First-principles data

[r2SCAN] tetragonal Ag4 O5 W1 in I4/m, No. 87, -1% biaxial strain in the (001) plane: energy relative to the unstrained cell = 1.476 meV/atom, mean in-plane stress, positive in tension = -1.375 GPa
[PET-MAD-S 1.6 (machine-learned potential)] monoclinic Ag1 Cd1 In1 Mg1 S4 in Cm, No. 8, +1.8% shear strain between [001] and [010]: energy relative to the unstrained cell = 0.307 meV/atom, shear stress = 0.243 GPa
[PET-MAD-S 1.6 (machine-learned potential)] monoclinic As4 S1 Sc6 Te1 in C2/m, No. 12, -1% uniaxial strain along [001]: energy relative to the unstrained cell = 0.885 meV/atom, uniaxial stress, positive in tension = -1.347 GPa
[MACE-MPA-0 (machine-learned potential)] In2AlAsSb2 in F222, +1% uniaxial strain along [001]: energy relative to the unstrained cell = 0.499 meV/atom, uniaxial stress, positive in tension = 0.630 GPa
[PET-OMat-S (machine-learned potential)] monoclinic Cr1 In1 O2 in C2/m, No. 12, -0.75% biaxial strain in the (010) plane: energy relative to the unstrained cell = 1.286 meV/atom, mean in-plane stress, positive in tension = -2.158 GPa
[r2SCAN+D3(BJ)] Ga2TeS in P-3m1, +0.8% uniaxial strain along [1-100]: energy relative to the unstrained cell = 0.406 meV/atom, uniaxial stress, positive in tension = 0.722 GPa
[rVV10] C4H16B5NO11 in P1, -1.5% biaxial strain in the (001) plane (remark: doubtful: the cell isn't fully relaxed): energy relative to the unstrained cell = 0.426 meV/atom, mean in-plane stress, positive in tension = -0.519 GPa
[PET-OMat-S (machine-learned potential)] FePt5 in C2/m, +2% biaxial strain in the (100) plane, other dimensions held: energy relative to the unstrained cell = 16.96 meV/atom, mean in-plane stress, positive in tension = 8.547 GPa
[PBEsol] monoclinic Al6 As6 Bi1 In2 Sb1 in Cm, No. 8, +1.5% shear strain between [100] and [010]: energy relative to the unstrained cell = 0.438 meV/atom, shear stress = 0.365 GPa
[PET-OMat-S (machine-learned potential)] monoclinic Al1 As4 Ga2 In1 in Pm, No. 6, +1.5% uniaxial strain along [100]: energy relative to the unstrained cell = 1.492 meV/atom, uniaxial stress, positive in tension = 1.286 GPa
[r2SCAN] pyrochlore-type Sc2Si2O7, +6.75% shear strain between [001] and [110]: energy relative to the unstrained cell = 19.04 meV/atom, shear stress = 9.797 GPa
[MACE-MPA-0 (machine-learned potential)] trigonal C2 P2 Ti3 V1 in P-3m1, No. 164, +2.4% uniaxial strain along [0001]: energy relative to the unstrained cell = 4.947 meV/atom, uniaxial stress, positive in tension = 5.539 GPa
[r2SCAN+D3(BJ)] trigonal Mg1 O3 Zn2 in P3m1, No. 156, -1.2% uniaxial strain along [11-20]: energy relative to the unstrained cell = 0.648 meV/atom, uniaxial stress, positive in tension = -1.498 GPa
[EAM (force field)] Fe5Co3NiPd in Cm, +0.75% uniaxial strain along [010]: energy relative to the unstrained cell = 0.338 meV/atom, uniaxial stress, positive in tension = 1.212 GPa
[MACE-MPA-0 (machine-learned potential)] TiCo2NiSi5 in P3m1, -0.8% uniaxial strain along [11-20]: energy relative to the unstrained cell = 0.445 meV/atom, uniaxial stress, positive in tension = -1.300 GPa
[EAM (force field)] Fe2Co9Pd in P3m1, -2% uniaxial strain along [0001]: energy relative to the unstrained cell = 3.635 meV/atom, uniaxial stress, positive in tension = -5.059 GPa